Calculated properties

When the band of the symmetric Mo-C stretch of CH3 bonded to three Mo (one mode per cell) at the reacting site after the step AlMe3 → AlMe2* + Me* on bare molybdenum (110) substrate (lateral cell size 1.1 nm²) is calculated with PBEsol (remark: such values missed their lab check in r2SCAN+rVV10; the product may have lower forms), the harmonic wavenumber is 411 cm-1. We ran r²SCAN on Ag_i in ordered Hf0.5Zr0.5O2 (P-1) (ordered alloy) (remark: this charge state isn't settled) and found that its Bader charge of the Ag atom (defect charge -2) is -0.32 e.